DFT results

intermediate in the gas-phase ligand metathesis NbF5 + TiCl4 → NbClF4 + TiCl3F, singlet, with both the reactant and the product bonds; ωB97X-D3(BJ); entropy difference ΔS vs. free reactants (298 K, 1 bar): -154.9 J/(mol K); Hirshfeld fragment charge (first reactant): -0.03 e
a-Ga2O3, Ga atom (bonded to 5 O; 3.56 Å from the defect) at interstitial H (charge -1; as a hydroxyl; nearest metals Ga at 2.4 Å, Ga at 2.7 Å, Ga at 3.6 Å, Ga at 3.7 Å and Ga at 3.7 Å); HSE06 on r2SCAN geometries (remark: such values missed their lab check; a learned potential made the glass; metals trap two of the electrons, and in HSE06 such forms are almost never as stable as charge +1); C_Q(⁷¹Ga): -9.9 MHz
aqueous-phase Si–H bond scission by H2O with HF assistance in the Si model cluster Si(SiH3)3-H, 3 added explicit waters, c(etchant) = 1 mol/L, along the associative path; PBE0-D3(BJ)/SMD//B3LYP-D4 (remark: this method missed its lab check); G_rel of the reactant complex (RC) at 25 °C, with the infinitely separated reactants set to zero: 29.6 kJ mol⁻¹; ΔG(separated reactants → TS1) for Si-O formation with 2 H transfers at 25 °C: 129.4 kJ mol⁻¹; free energy ΔG of the reaction intermediate referenced to infinitely separated reactants (adduct, 25 °C): 125.8 kJ mol⁻¹; Gibbs energy ΔG of the post-reactive complex relative to the reactants at infinite separation (25 °C): -5.4 kJ mol⁻¹
NiSi (Pnma), N trapped at a vacancy of Si; r2SCAN+rVV10 on rescaled r2SCAN geometries (remark: not checked against measurements); log₁₀ c_v for 50% N trapping at 100 °C (c_v in vacancies per host atom): -10.4; log₁₀ c_v for 50% N trapping at 400 °C (c_v in vacancies per host atom): -6.0; log₁₀ c_v for 50% N trapping at 800 °C (c_v in vacancies per host atom): -4.0
monoclinic P21/c HfO2 with 18.8% cation-site Yb doping and 4.69% of O sites vacant for charge compensation, 0 GPa, Hf26Yb6O61 quasirandom supercell, single configuration; DFT-LDA (remark: not checked against measurements); shortest lattice parameter of the pseudocubic cell: 5.114 angstrom; intermediate pseudocubic lattice parameter: 5.146 angstrom; largest pseudocubic lattice parameter: 5.253 angstrom
Ir(211): B2* → 2 B*; optB88-vdW//rev-vdW-DF2 (remark: the same calculation in rev-vdW-DF2 missed its lab check; the saddle has no imaginary mode on a rigid slab; the barrier may be too low, as DFT didn't follow the whole path); forward barrier E_a,fwd, referenced to the adsorbed reactant: 0.30 eV
orthorhombic K6ZnBi5 (Pmmn, no. 59), relaxed using the r2SCAN functional, a the shortest axis and b the longest; r2SCAN + spin-orbit coupling + Boltzmann transport with a constant mean free path (remark: the same calculation in r2SCAN missed its lab check; without dispersion, so weakly bound layers or chains may lie too far apart; its Fermi surface is small, so slight doping could change this greatly; the mean Hall coefficient's sign depends on the scattering that is assumed; so anisotropic that a polycrystal's value can lie far from the mean; numerically unsure, as it hardly conducts in one direction); 295 K ordinary Hall coeff. (low field, B along a, − for electrons, + for holes): 1600 ×10⁻¹⁰ m³/C; 295 K ordinary Hall coeff. (low field, B along b, − for electrons, + for holes): 110 ×10⁻¹⁰ m³/C; low-field ordinary Hall coefficient R_H at 295 K for B ∥ c: 73.0 ×10⁻¹⁰ m³/C; direction-averaged ordinary low-field Hall coefficient R_H at 295 K (negative for electrons): 595 ×10⁻¹⁰ m³/C
freestanding (-111)-oriented monoclinic Hf0.5Zr0.5O2 (P21/c) thin film with a thickness of 5 cation layers, Hf and Zr on alternating planes, each surface covered with 1 HCl per 44 Å² cell; r2SCAN+rVV10 (remark: not checked against measurements); bond length averaged over cation layer 1 as counted from each of the two surfaces: 2.148 angstrom; bond length averaged over cation layer 2 as counted from each of the two surfaces: 2.135 angstrom; bond length averaged over cation layer 3 as counted from each of the two surfaces: 2.134 angstrom
α-quartz silica, point defect Pb_Si, N↑ − N↓ equivalent to 0 μB at q = 0 and 1 μB at q = -1; r2SCAN meta-GGA (remark: such values missed their lab check); PL band width W(0 K) for electron capture by the 0 state: 0.52 eV; PL band width W(0 K) for hole capture by the -1 state: 0.57 eV
Ru(0001) with adsorbed cyclo-C(CHCH2)CHCHCHCHCH; detailed balance with unit sticking on RPBE//rev-vdW-DF2 (remark: the same calculation in rev-vdW-DF2 missed its lab check on binding energies); log10(k_des/s⁻¹) at 200 °C: 5.3; log10(k_des/s⁻¹) at 300 °C: 7.8; log10(k_des/s⁻¹) at 400 °C: 9.5
scandium-doped wurtzite GaN (33.3% of cation sites), (0001)-oriented film at -1% epitaxial strain, biaxial, one Ga32Sc16N48 special quasirandom structure, uniform switching through the hexagonal layered (h-BN-type) phase; r2SCAN+rVV10 (remark: this method missed its lab check; real films switch at far lower fields); intrinsic coercive field for forward switching, from the steepest slope of the energy path: 29.3 MV/cm; E_c,int from the path's maximum slope, backward direction: 29.3 MV/cm
gas-phase dissociative electron attachment e⁻ + SiMe2(NH2)2 → SiMe2(NH2)⁻ + NH2; B2GP-PLYP-D3(BJ)//ωB97X-D3(BJ) (remark: not checked against measurements); E_th (thermochemical, 0 K): 3.94 eV